First-principles data

[HSE12s] tetragonal In2CdZnMg2 (P-4m2, No. 115): average volume per atom = 24 Å^3/atom
[DFT (PBEsol)] monoclinic Sc3YO8 (Cm, No. 8), -1.6% (010) biaxial strain: average volume per atom = 11 Å^3/atom